| Compound | Method | Remark | E_elec(products) − E_elec(reactants) [eV] | Reaction free energy at 200 °C with each gas at 1 bar [eV] | Reaction free energy at 300 °C with each gas at 1 bar [eV] | Reaction free energy at 400 °C with each gas at 1 bar [eV] |
|---|---|---|---|---|---|---|
| reaction 7/2 [AlCl3]2(g) + ZrF4(g) + 21/2 H2(g) → ZrAl3(s) + 4 AlF(g) + 21 HCl(g) | rev-vdW-DF2 | this method missed its lab check, putting depositions too far uphill | 30.06 | 22.61 | 21.10 | 19.62 |